Computed values

compound	symmetry	method	remark	electron effective mass [m₀]
YAuO2	R-3m	r2SCAN meta-GGA	-	0.42
Sr2MnI6	P-31m	rVV10	doubtful	2.77
InGaAlP3	Cm	HSE06 hybrid DFT	doubtful	0.34
MnAl2S2Se2	P1	r2SCAN meta-GGA	doubtful	1.32
Sr3Sb2O8	R-3m	HISS+SOC	-	0.42
Ca2LaBiO6	C2/m	MGGAC	-	0.61
IrPSe	P213	DFT (PBEsol)	-	0.55
ordered Y2NBr0.5Cl2.5	Cm	HSE06 hybrid DFT	-	1.58